First-principles data

- pyridine adsorbed on fluorinated α-Al2O3(1-102), with 8.2 terminal F and 8.2 bridging F per nm², coverage 0.82 per nm², intact: r2SCAN+rVV10 (remark: the surface is metastable, as it has a lower form; a bond of the surface opens) shortest N-Al bond length between adsorbate and surface 1.93 Å, maximum change in C–N bond length upon adsorption 0.016 Å, largest change in C–C bond distance upon adsorption -0.012 Å